Computed values

lithium–neon neutral-atom pair in isolation, lowest state identified, atoms colliding head-on, vs. initial relative kinetic energy
functional: scalar-relativistic MP2
remark: not checked against measurements
distance of closest approach r$_0$ at E = 1 eV: 1.466 Å
distance of closest approach r$_0$ at E = 3 eV: 1.230 Å
distance of closest approach r$_0$ at E = 10 eV: 0.991 Å
distance of closest approach r$_0$ at E = 30 eV: 0.777 Å
distance of closest approach r$_0$ at E = 100 eV: 0.527 Å
distance of closest approach r$_0$ at E = 300 eV: 0.3118 Å

missing O atom near the interface of amorphous Al$_2$O$_3$ with amorphous InGaZnO$_4$, a-InGaZnO$_4$ side, 1.5 Å from interface 1, local coordination 1 Ga + 2 In
functional: TASK
remark: one site in one model; a metastable level in HSE06; the glass itself may hold the carrier; a nearby site is lower; a lower state of another sort isn't counted; the carrier is trapped on other atoms nearby; a lower structure may be missing; the same calculation in HSE06 missed its lab check
(+2/+1) charge transition level above the a-InGaZnO$_4$ VBM: 1.92 eV

β-Si3N4(0001) with 6.0 NH2 and 6.0 NH per nm², after adsorbing 1.3 HCl per nm², 1.50 nm² cell
functional: HSE06//r2SCAN+rVV10
E$_{vac}$(modified) − E$_{vac}$(unmodified), each relative to the potential deep in the slab: 1.75 eV

gaseous OAc, name: the neutral radical of the acetato ligand
functional: r2SCAN-D4//ωB97X-D3(BJ)
remark: not checked against measurements
vertical ionisation energy (VIE): 11.15 eV
adiabatic ionisation potential (AIP) for forming the rearranged cation: 8.02 eV
electron affinity (vertical): 2.19 eV
VDE of the anion: 3.32 eV

h-boron nitride, interstitial H atom, -1 charge state, lattice parameters fixed at experimental values
functional: r²SCAN
remark: such values missed their lab check
initial-state N 1s core-level binding energy shift relative to the pristine crystal, averaged over 3 atoms at 2.2 Å from the defect center (lower value of 2 inequivalent site types at that distance): -1.87 eV
N 1s BE shift vs. defect-free bulk in the initial-state approximation (single atom 2.2 Å from the defect centre, higher-valued of 2 environments at this distance): -0.85 eV
initial-state N 1s BE shift vs. pristine bulk (one atom, 3.2 Å from defect center): -0.60 eV

amorphous GaZnO_x (Ga/Zn = 5/1), O atom (bonded to 3 Ga at 1.80 to 2.09 Å), quenched sample no. 2, free of defects
functional: r²SCAN
remark: such values missed their lab check; a learned potential made the glass
C_Q(¹⁷O): 6.04 MHz
asymmetry η$_Q$ of the quadrupole coupling tensor: 0.32

the gas-phase reaction TaCl5(SMe2) → TaCl5 + Me2S
functional: a collision-limit estimate on ωB97M(2)//PBE0-D3(BJ)
remark: not checked against measurements
log10 of an upper bound on the high-pressure rate constant in s⁻¹ at 200 °C: 7.8
log10 of an upper bound on the high-pressure rate constant in s⁻¹ at 300 °C: 9.6
log10 of an upper bound on the high-pressure rate constant in s⁻¹ at 400 °C: 10.8

Cu at the Σ7(321)[$\bar{1}$11] symmetric tilt GB in fcc Al, solute in place of Al, solute density per area 3.35 nm⁻²
functional: r2SCAN + Landauer transport
remark: this method missed its lab check on pure metals' clean boundaries; may not be converged
solute contribution to the specific grain boundary resistance: 0.051 fΩ m²
RA: 0.426 fΩ m²
⟨R⟩, average electron reflection probability: 37.3 %
Landauer conductance divided by cross-sectional area: 0.8761 ×10¹⁵ S/m²

amorphous In-Ga-Zn-O (In:Ga:Zn = 1:3:2), Zn atom (bonded to 4 O at 1.94 to 2.12 Å), quenched sample no. 1, free of defects
functional: LAK on r2SCAN geometries
remark: such values missed their lab check; a learned potential made the glass
zinc-67 quadrupolar coupling C_Q: 27.1 MHz

amorphous In-Ga-Zn-O (In:Ga:Zn = 1:1:4), Zn atom (bonded to 4 O; 3.77 Å from the defect) at an O vacancy holding one H (charge +1; as H on metal; the missing O was bonded to 4 Zn; nearest metals Zn at 2.0 Å, Zn at 2.0 Å, Zn at 2.0 Å, Zn at 3.0 Å and Zn at 3.4 Å)
functional: HSE06 on r2SCAN geometries
remark: such values missed their lab check; a learned potential made the glass
zinc-67 quadrupolar coupling C_Q: 20.8 MHz

amorphous InZnO_x (In/Zn = 1/5), O atom (bonded to 3 Zn; 2.81 Å from the defect) at an O vacancy (charge +2; the missing O was bonded to 4 Zn; nearest metals Zn at 2.1 Å, Zn at 2.5 Å, Zn at 2.6 Å, Zn at 2.7 Å and Zn at 3.7 Å)
functional: r²SCAN
remark: not checked against measurements; a learned potential made the glass; includes a lasting rearrangement of the glass; without the cell's charged background, about 0.2 eV higher per unit of positive charge; with the core hole its sign may differ
initial-state O 1s core-level shift (CLS) from the mean O binding energy in the defect-free film: -0.29 eV
initial-state oxygen 1s core-electron binding energy minus that of the same atom without the defect: 0.45 eV

an isolated pair of neutral S and Nb atoms, lowest electronic state found, head-on collision, by centre-of-mass energy
functional: scalar-relativistic ωB97M-V
remark: not checked against measurements
distance of closest approach r$_0$ at E = 1000 eV: 0.535 Å
distance of closest approach r$_0$ at E = 3000 eV: 0.3637 Å